DFT results

Formula & Symmetry & Theory & Remark & Result \\
\hline
AgIn5Se8(001) covered by Ba2In2O5(100) & - & r2SCAN+rVV10 with HSE06 band edges & - & hole barrier from the film into the substrate 0.402 eV; electron barrier from the substrate into the film 1.40 eV \\
GaN/Si0.8Y0.2O1.9 interface & - & r²SCAN & a learned potential made the glass & insulator density 2.66 g/cm3; ion-clamped dielectric constant of the insulator 2.35 \\
NbSe2(0001)/RuSb2(010) stack, coincidence cell 3 & - & r2SCAN+rVV10 & this method failed a lab check: work of separation & W_sep 0.521 J m-2 \\
junction between In0.75Al0.25As0.625Sb0.375 and InxAl1−xSb (x = 0.75) on a (001) InAs0.5Sb0.5 substrate & - & HSE06 with spin–orbit coupling & - & electron barrier from the first layer into the second layer 0.564 eV; hole barrier from the first layer into the second layer -0.261 eV; calculated bandgap of the first layer 0.274 eV; calculated bandgap of the second layer 0.578 eV \\
triclinic HfZrO4(001) [baddeleyite (001)]/Ca2Ta2O7(100) stack & - & r2SCAN+rVV10 & - & closest atomic contact across the interface 2.09 Å; interfacial dipole shift -0.648 eV \\
junction between β-Al0.75In0.5Ga0.75O3 and β-(AlxGa1−x)2O3 (x = 0.25) on a (010) β-Al0.5Ga1.5O3 substrate & - & a dielectric-dependent hybrid with spin–orbit coupling & this method failed a lab check: barrier for holes & hole barrier from the first layer into the second layer 0.0391 eV \\
I41/amd Sn(101) on F-43m BAs(110), fit 3 & - & r2SCAN+rVV10 & this method failed a lab check: work of separation & W_sep 1.29 J m-2 \\
LaSi2 & P6/mmm & r²SCAN & - & first-step aluminum uptake by weight of starting material 13.8 % \\